First-principles data

## SeTaTi in No. 129
r2SCAN+D3(BJ)-ATM results
cell volume per atom: 18 Å³/atom

## Br5ClNa2V2 in No. 38
vdW-DF2 results
remark: not the ground state
cell volume per atom: 31 Å³/atom

## Hf6C in P-31m
DFT-HSE06 results
cell volume per atom: 20 Å³/atom

## In4NP3 in No. 38
DFT (LDA) results
cell volume per atom: 22 Å³/atom

## AuGa4InY in No. 123
DFT-PBEsol results
cell volume per atom: 20 Å³/atom

## Cs2I4InNa in No. 10, (001) biaxial strain, ε = +2%
DFT-r2SCAN results
cell volume per atom: 49 Å³/atom

## LiHg2TlSe2S2 in C2
DFT-r2SCAN results
cell volume per atom: 27 Å³/atom

## CaSn2Se3 in P-3m1
PET-OMAD-S (machine-learned potential) results
cell volume per atom: 26 Å³/atom

## HfSi3CGe3 in R3m
DFT-PBEsol results
cell volume per atom: 19 Å³/atom

## PtSb2Zr6 in No. 189, (11-20) biaxial strain, ε = +1.2%
MS-B86bl results
cell volume per atom: 22 Å³/atom

## Mg3Hf4Zr2N3 in P-1
HISS results
cell volume per atom: 17 Å³/atom

## Sr5Te3SSe in Cm
DFT-PBEsol results
cell volume per atom: 33 Å³/atom